## Mg4ZnGa2 [R-3m]
r²SCAN results
wavelength (dip in reflectance): 440 nm
reflectance (dip in reflectance): 72 %

## LaZnC [C2/m]
r²SCAN results
bulk modulus: 65 GPa